Computed values

- Bi$_{2}$TaSbO$_{8}$ [Immm]: DFT (PBE) average bond length from Ta to its 6 closest atoms 2.035 Å
- TiTaO$_{4}$ [P2$_{1}$/c]: DFT (PBE) average bond length from Ta to its 6 closest atoms 2.011 Å
- Ta$_{3}$NbN$_{4}$O$_{4}$ [Cm]: DFT (PBEsol) average bond length from Ta to its 6 closest atoms 2.056 Å, average bond length from Nb to its 6 closest atoms 2.041 Å
- SrHfTaNbO$_{8}$ [Cm]: DFT (PBEsol) average bond length from Ta to its 6 closest atoms 1.984 Å, average bond length from Nb to its 6 closest atoms 2.009 Å
- Y$_{6}$TaNbO$_{14}$ [C2/m]: DFT (PBEsol) average bond length from Ta to its 6 closest atoms 1.978 Å, average bond length from Nb to its 6 closest atoms 1.976 Å